Computed values

[HSE] C (Fd-3m), Nb on C's site, charge -1, spin 1, about Td symmetry, nucleus: Nb with 12 C at 1.90 to 2.59 Å, part of the defect and with the most spin (remark: not checked against measurements): nuclear quadrupole coupling constant for niobium-93 = 0.00 MHz
[HSE] m-HfO2, complex of a substitutional Nb impurity at the Hf site and a N interstitial, charge +1, spin 1/2, about C1 symmetry, nucleus: Nb with 7 O at 1.98 to 2.29 Å and 1 N at 2.09 Å, part of the defect, 2.09 Å from the atom with the most spin (remark: not checked against measurements; this charge is never the stable one; the sign means little, as η is near 1): nuclear quadrupole coupling constant for niobium-93 = 67.8 MHz, quadrupole asymmetry parameter = 1